With LAK on r2SCAN geometries, we obtain for a Ga atom (bonded to 4 O; 3.95 Å from the defect) at interstitial H (charge -1; as H on metal; nearest metals Zn at 1.6 Å, Ga at 1.7 Å, Ga at 3.2 Å, Ga at 3.5 Å and Zn at 3.6 Å) in amorphous indium gallium zinc oxide with an atomic ratio of In:Ga:Zn = 2:3:1 (remark: such values missed their lab check; a learned potential made the glass; usually not the lowest form at this charge) a NQCC C_Q for Ga-71 of 17.6 MHz.
With r2SCAN with semicore states, we obtain for a Ga atom (bonded to 4 O at 1.82 to 1.90 Å) (the 3rd highest in coupling of 3 such) in amorphous In-Ga oxide (In:Ga = 1:5) (defect-free, quenched sample 8) (remark: such values missed their lab check; a learned potential made the glass) a NQCC C_Q for Ga-71 of 14.0 MHz.